DFT results

Q: What does r2SCAN+rVV10 give for a single Au adatom on bare MgO(100) (remark: this method missed its lab check on barriers)?
A: The lowest hopping diffusion barrier is 0.378 eV.

Task: estimate the DD-PBE0 on HSE06 geometries result for the nitrogen-tungsten pair (N$_{\mathrm{O}}$–W$_{\mathrm{Hf}}$) in HfZrO$_4$ (HZO) [No. 7] (polar orthorhombic phase, Hf and Zr in alternate (001) planes, charge 0, spin 1/2, on the O site with 2 Hf and 1 Zr at a mean 2.11 Å, about C1 symmetry, nucleus: O with 1 W at 2.01 Å, 1 Hf at 2.05 Å and 1 Zr at 2.19 Å, 2.01 Å from the atom with the most spin) (remark: the sign means little, as η is near 1).
Answer: ¹⁷O quadrupole coupling constant -2.46 MHz

Task: estimate the r2SCAN result for an O atom (bonded to 1 In and 2 Ga; to 2 In and 2 Ga without the defect; 2.64 Å from the defect) at an O vacancy holding two H (charge +2; as one H on metal and a hydroxyl; the missing O was bonded to 1 In and 2 Ga; nearest metals Ga at 1.8 Å, Ga at 2.0 Å, In at 2.6 Å, In at 3.3 Å and In at 3.3 Å) in amorphous oxide of In and Ga in the atomic ratio 2:1 (remark: not checked against measurements; a learned potential made the glass; includes a lasting rearrangement of the glass; without the cell's charged background, about 0.2 eV higher per unit of positive charge; with the core hole its sign may differ).
Answer: ΔE$_B$(O 1s, initial state) with respect to the pristine-film O average 0.27 eV and initial-state chemical shift of the O 1s XPS binding energy from the same atom's defect-free value 0.00 eV

Q: What does PBEsol on HSE06 geometries give for the aluminum-boron pair (Al$_{\mathrm{Si}}$–B$_{\mathrm{Si}}$) in β-silicon carbide (3C polytype, charge -1, spin 1/2, about Cs symmetry, nucleus: C with 3 Si at 1.85 to 1.87 Å and 1 Al at 1.98 Å, 3.39 Å from the atom with the most spin)?
A: The ¹³C Fermi contact term a is 2.72 MHz, the ¹³C anisotropic hyperfine parameter b (A∥ = a + 2b) is 3.22 MHz and the integrated spin magnetization in the atom's Voronoi volume is 0.029 electrons.